Computed values

[PET-OMAD-S (machine-learned potential)] SrPtO3 (Cmcm, No. 63) (remark: without LO-TO splitting): maximum zone-center phonon frequency (no LO-TO splitting) = 621 cm⁻¹
[GAM] NaIrSe2 (P-3m1, No. 164) (remark: without LO-TO splitting): maximum zone-center phonon frequency (no LO-TO splitting) = 186 cm⁻¹